At the SevenNet-0 (machine-learned potential) level, ordered Ga₀.₅Al₀.₂₅In₀.₂₅Sb (space group Pmm2) ((2+2) SL) shows an energy of formation of -0.14 eV/atom.
At the r2SCAN+SOC level, ordered SrMg₀.₅Zn₀.₅F₄ (space group P4/mmm) ((2+2) SL) (remark: doubtful: it includes the strain energy of another functional's geometry) shows an energy of formation of -3.55 eV/atom.